Compound, Symmetry, Case, Functional, E_surf [J m⁻²]
Pd2YGe2(103), "I4/mmm, tetragonal", "top layer Pd, then Ge", r2SCAN, 1.0